Simulation summary

1. Gd6MoO12 [No. 148]: r²SCAN number of electrons in occupied 2p states per O atom 4.8, centroid of the occupied O 2p PDOS (E_VBM = 0) -1.95 eV
2. LaZr2Ga2 [No. 139]: r²SCAN number of electrons in occupied 4s states per Ga atom 1.1, band center ε_4s − EF of occupied Ga states -6.24 eV, number of electrons in occupied 4p states per Ga atom 2.4, band center ε_4p − EF of occupied Ga states -1.68 eV
3. LiTl3S2 [C2/m]: r²SCAN+rVV10 number of electrons in occupied 6s states per Tl atom 1.7, centroid of the occupied Tl 6s PDOS (E_VBM = 0) -4.43 eV, number of electrons in occupied 6p states per Tl atom 1.1, number of electrons in occupied 3p states per S atom 4.8, centroid of the occupied S 3p PDOS (E_VBM = 0) -1.83 eV
4. YPtIn4 [Cmcm]: r²SCAN number of electrons in occupied 4d states per Y atom 2.0, band center ε_4d − EF of occupied Y states -2.48 eV, number of electrons in occupied 5d states per Pt atom 9.0, band center ε_5d − EF of occupied Pt states -3.87 eV, number of electrons in occupied 5s states per In atom 1.1, band center ε_5s − EF of occupied In states -6.02 eV
5. SrAgGa6 [No. 123]: r²SCAN number of electrons in occupied 4d states per Ag atom 9.6, band center ε_4d − EF of occupied Ag states -5.92 eV, number of electrons in occupied 4s states per Ga atom 1.1, band center ε_4s − EF of occupied Ga states -6.52 eV, number of electrons in occupied 4p states per Ga atom 2.2, band center ε_4p − EF of occupied Ga states -3.40 eV
6. C4H8ClN5 [P-1]: r²SCAN+rVV10 number of electrons in occupied 2p states per C atom 2.3, centroid of the occupied C 2p PDOS (E_VBM = 0) -5.59 eV, number of electrons in occupied 1s states per H atom 0.6, centroid of the occupied H 1s PDOS (E_VBM = 0) -6.34 eV, number of electrons in occupied 2p states per N atom 3.9, centroid of the occupied N 2p PDOS (E_VBM = 0) -4.82 eV
7. Sc6Zn3Ga [No. 11]: r²SCAN number of electrons in occupied 4p states per Ga atom 2.9, band center ε_4p − EF of occupied Ga states -2.11 eV
8. Mg2PaNpO8 [No. 65]: r²SCAN number of electrons in occupied 5f states per Np atom 3.5, centroid of the occupied Np 5f PDOS (E_VBM = 0) -2.69 eV, number of electrons in occupied 2p states per O atom 4.7, centroid of the occupied O 2p PDOS (E_VBM = 0) -2.69 eV
9. Cd(VO)2(PO4)2 [No. 43]: r²SCAN+U number of electrons in occupied 4d states per Cd atom 10, centroid of the occupied Cd 4d PDOS (E_VBM = 0) -7.34 eV, number of electrons in occupied 3d states per V atom 2.9, centroid of the occupied V 3d PDOS (E_VBM = 0) -3.17 eV, number of electrons in occupied 3p states per P atom 1.0, centroid of the occupied P 3p PDOS (E_VBM = 0) -6.18 eV
10. MnRh3H4 [No. 221]: r²SCAN number of electrons in occupied 3d states per Mn atom 5.5, band center ε_3d − EF of occupied Mn states -3.16 eV, number of electrons in occupied 4d states per Rh atom 8.4, band center ε_4d − EF of occupied Rh states -2.79 eV, number of electrons in occupied 1s states per H atom 1.1, band center ε_1s − EF of occupied H states -7.86 eV
11. Mg2Pd2In [No. 71]: r²SCAN number of electrons in occupied 4d states per Pd atom 9.5, band center ε_4d − EF of occupied Pd states -3.30 eV, number of electrons in occupied 5s states per In atom 1.4, band center ε_5s − EF of occupied In states -5.91 eV, number of electrons in occupied 5p states per In atom 2.8, band center ε_5p − EF of occupied In states -3.08 eV
12. LaMn4Si2 [No. 136]: r²SCAN number of electrons in occupied 3p states per Si atom 3.5, band center ε_3p − EF of occupied Si states -2.98 eV
13. ScMg2Al [No. 47]: r²SCAN number of electrons in occupied 3d states per Sc atom 2.2, band center ε_3d − EF of occupied Sc states -1.19 eV, number of electrons in occupied 3p states per Al atom 3.1, band center ε_3p − EF of occupied Al states -2.08 eV
14. MnVTe3 [No. 11]: r²SCAN+rVV10 number of electrons in occupied 3d states per Mn atom 5.4, band center ε_3d − EF of occupied Mn states -3.50 eV, number of electrons in occupied 3d states per V atom 3.9, band center ε_3d − EF of occupied V states -1.61 eV, number of electrons in occupied 5s states per Te atom 1.9, band center ε_5s − EF of occupied Te states -11.37 eV
15. TiVSnC [No. 164]: r²SCAN number of electrons in occupied 5p states per Sn atom 2.8, band center ε_5p − EF of occupied Sn states -3.78 eV, number of electrons in occupied 2p states per C atom 3.4, band center ε_2p − EF of occupied C states -4.14 eV
16. BaNi4Au8 [No. 139]: r²SCAN number of electrons in occupied 5p states per Ba atom 6.0, band center ε_5p − EF of occupied Ba states -12.96 eV, number of electrons in occupied 3d states per Ni atom 8.9, band center ε_3d − EF of occupied Ni states -1.58 eV, number of electrons in occupied 5d states per Au atom 9.7, band center ε_5d − EF of occupied Au states -4.40 eV